Simulation summary

Compound; Space group; Case; experiment; Functional; Remark; Result
GdAlH6; R-3m; -; -; SevenNet-l3i5 (machine-learned potential); -; lowest zone-centre optic mode frequency (negative when imaginary) -275.0 cm⁻¹
C6H12N2S4; P-1, #2; at 1 GPa; -; r2SCAN+D3(BJ); -; lowest zone-centre optic mode frequency (negative when imaginary) 78.01 cm⁻¹
Al3Pd2Y; P6/mmm, #191; -; -; r2SCAN meta-GGA; -; lowest zone-centre optic mode frequency (negative when imaginary) 130.3 cm⁻¹
ScInAl2N4; Cmmm; -; -; DFT (PBEsol); -; lowest zone-centre optic mode frequency (negative when imaginary) -95.26 cm⁻¹
Cd2PtSSe2; P-3m1, #164; -; -; DFT (PBEsol); -; "lowest zone-centre optic mode frequency (negative when imaginary) 51.53 cm⁻¹; reflectivity R(λ = 589 nm) 41.59 %; real part of the complex refractive index at 589 nm 3.311; extinction coefficient at 589 nm 2.022; real part of the complex refractive index at 193 nm 1.231; extinction coefficient at 193 nm 1.830"
Ca2O8SnTi2; C2/m, #12; -; -; DFT (PBEsol); -; "lowest zone-centre optic mode frequency (negative when imaginary) 62.23 cm⁻¹; average high-frequency dielectric constant 4.402; long-wavelength refractive index n∞ averaged over polarisation directions 2.098"
CdCu3S3Se; Pmm2, #25; -; -; PET-OMAD-S (machine-learned potential); -; lowest zone-centre optic mode frequency (negative when imaginary) 53.23 cm⁻¹
Ba2GaNbO6; P4/mmm; -1.6% uniaxial strain along [100]; -; HSE06 hybrid DFT; -; lowest zone-centre optic mode frequency (negative when imaginary) -145.9 cm⁻¹
MoNi7; Fm-3m, #225; -; -; SevenNet-0 (machine-learned potential); -; lowest zone-centre optic mode frequency (negative when imaginary) 109.7 cm⁻¹
NbNi2Si; Fm-3m, #225; -; -; vdW-DF2; -; "lowest zone-centre optic mode frequency (negative when imaginary) 121.1 cm⁻¹; reflectivity R(λ = 589 nm) 49.66 %; real part of the complex refractive index at 589 nm 4.215; extinction coefficient at 589 nm 2.509; real part of the complex refractive index at 193 nm 1.451; extinction coefficient at 193 nm 2.398"
C17H10FN3O2; P-1, #2; at 4.5 GPa; -; rVV10; -; lowest zone-centre optic mode frequency (negative when imaginary) 43.56 cm⁻¹
Ag3Al2Sr; P6/mmm, #191; -; -; DFT (PBEsol); -; lowest zone-centre optic mode frequency (negative when imaginary) 52.74 cm⁻¹
O6PbSr2Zr; P21/c, #14; -; -; SevenNet-0 (machine-learned potential); -; lowest zone-centre optic mode frequency (negative when imaginary) 73.60 cm⁻¹
Ag4Ge3Sr; P4/mmm, #123; -; -; MACE-MPA-0 (machine-learned potential); -; lowest zone-centre optic mode frequency (negative when imaginary) 39.60 cm⁻¹
rhombohedral KNbO3; R3m; -; "KNbO3 (Amm2): electronic permittivity 4.69, refractive index 2.23; KNbO3 (orthorhombic, Amm2): size of the birefringence 0.1789 (single crystal, at 532 nm)"; DFT (PBEsol); -; "lowest zone-centre optic mode frequency (negative when imaginary) 179.3 cm⁻¹; average high-frequency dielectric constant 5.548; long-wavelength refractive index n∞ averaged over polarisation directions 2.355; birefringence (ne − no) -0.088"
Ga2NiTa; P4/mmm, #123; -; -; DFT (PBEsol); -; lowest zone-centre optic mode frequency (negative when imaginary) 96.35 cm⁻¹
Al2FeRh3; P4/mmm, #123; -; -; PET-OMat-S (machine-learned potential); -; lowest zone-centre optic mode frequency (negative when imaginary) 112.2 cm⁻¹
CuGa3Sc2; P3m1, #156; -; -; DFT (PBEsol); -; lowest zone-centre optic mode frequency (negative when imaginary) 120.2 cm⁻¹
CoNi2Zn; P4/mmm, #123; -; -; DFT (PBEsol); -; lowest zone-centre optic mode frequency (negative when imaginary) 146.8 cm⁻¹
LiNbRhTl; F-43m, #216; -; -; vdW-DF-C09; -; lowest zone-centre optic mode frequency (negative when imaginary) 155.7 cm⁻¹
C7H3IN4; P21, #4; at 1.5 GPa; -; PET-OMAD-S+D3(BJ) (machine-learned potential); -; lowest zone-centre optic mode frequency (negative when imaginary) -88.59 cm⁻¹
Ag2Cu2InMgSc2; P-4m2, #115; -; -; DFT (PBEsol); -; lowest zone-centre optic mode frequency (negative when imaginary) 47.34 cm⁻¹
CuIn4; Im-3m, #229; -; -; PET-OMat-S (machine-learned potential); -; lowest zone-centre optic mode frequency (negative when imaginary) -36.68 cm⁻¹
BaMg2N4SrZn2; Amm2, #38; -; -; PET-MAD-S 1.6 (machine-learned potential); -; lowest zone-centre optic mode frequency (negative when imaginary) -230.0 cm⁻¹
C2Mo2V; R-3m, #166; -; -; DFT (PBEsol); -; lowest zone-centre optic mode frequency (negative when imaginary) 117.4 cm⁻¹
Ta3Hf2W3; Immm; -; -; PET-OMat-S (machine-learned potential); -; lowest zone-centre optic mode frequency (negative when imaginary) 56.51 cm⁻¹
AuInNi; Imma, #74; -; -; SevenNet-0 (machine-learned potential); doubtful: it relaxed to a cell whose proportions differ from the given one's by over 8%; lowest zone-centre optic mode frequency (negative when imaginary) 12.61 cm⁻¹
Ba2CoFeO6; Fm-3m, #225; -; -; MACE-MPA-0 (machine-learned potential); -; lowest zone-centre optic mode frequency (negative when imaginary) -272.1 cm⁻¹
AsBiLa2O4Te2; Amm2, #38; -; -; r2SCAN meta-GGA; -; lowest zone-centre optic mode frequency (negative when imaginary) -102.7 cm⁻¹
La3CuPbSe7; P63; -; -; PET-OMat-S (machine-learned potential); -; lowest zone-centre optic mode frequency (negative when imaginary) 34.25 cm⁻¹
Ba2In; P-62m, #189; -; -; PET-OMAD-S (machine-learned potential); -; lowest zone-centre optic mode frequency (negative when imaginary) 39.90 cm⁻¹
Bi2FeO6Sr; R3, #146; -; -; PET-OMat-S (machine-learned potential); -; lowest zone-centre optic mode frequency (negative when imaginary) 94.36 cm⁻¹